Simulation summary

monoclinic HfO2 (P21/c), Sn on Hf's site, charge +1, spin 1/2, about C1 symmetry, nucleus: Hf with 7 O at 2.03 to 2.21 Å, 2.17 Å from the atom with the most spin by r²SCAN on HSE06 geometries (remark: the isotropic part lacks core polarization) => isotropic hyperfine coupling constant of ¹⁷⁷Hf -14.5 MHz, axial hyperfine constant b of hafnium-177 with A∥ = a + 2b -0.52 MHz